DFT results

When In5P3As2 (R3m) is calculated with GFN1-xTB (tight binding), the C44 is 17.06 GPa.
When TaAs (I4₁md) is calculated with PET-OMAD-S (machine-learned potential), the C44 is 89.40 GPa.
We ran PET-MAD-S 1.6 (machine-learned potential) on MgCu₃S₂Se₂ (P3m1) and found that its C44 is 14.22 GPa, its Hill-averaged Poisson ratio is 0.390, its polycrystalline longitudinal elastic wave velocity vl is 4.609 km/s, its transverse sound velocity vt of the polycrystalline aggregate is 1.954 km/s and its Debye temperature derived from elastic moduli is 242.7 K.
We ran DFT (PBE) on NaAu₃O₂ (P3̄m1) and found that its C44 is -2.17 GPa.
When NiCoPd (I4mm) is calculated with MACE-MPA-0 (machine-learned potential), the C44 is 119.1 GPa, the Hill-averaged Poisson ratio is 0.296, the polycrystalline longitudinal elastic wave velocity vl is 5.543 km/s, the transverse sound velocity vt of the polycrystalline aggregate is 2.983 km/s and the Debye temperature derived from elastic moduli is 426.3 K.
When LuIn2GaO6 (R3) is calculated with MACE-MPA-0 (machine-learned potential), the C44 is 62.51 GPa, the Hill-averaged Poisson ratio is 0.318, the polycrystalline longitudinal elastic wave velocity vl is 5.611 km/s, the transverse sound velocity vt of the polycrystalline aggregate is 2.897 km/s and the Debye temperature derived from elastic moduli is 416.7 K.
When ordered Ga₀.₅Al₀.₅P (R3m) is calculated with GFN1-xTB (tight binding), the C44 is 33.82 GPa, the Hill-averaged Poisson ratio is 0.266, the empirical-model Hv is 5.763 GPa, the polycrystalline longitudinal elastic wave velocity vl is 6.312 km/s, the transverse sound velocity vt of the polycrystalline aggregate is 3.563 km/s and the Debye temperature derived from elastic moduli is 421.7 K.
We ran PET-OMAD-S (machine-learned potential) on ordered CdSe₀.₅Te₀.₅ (P4̄m2) and found that its C44 is 18.96 GPa, its Hill-averaged Poisson ratio is 0.362, its polycrystalline longitudinal elastic wave velocity vl is 3.312 km/s, its transverse sound velocity vt of the polycrystalline aggregate is 1.539 km/s and its Debye temperature derived from elastic moduli is 164.0 K.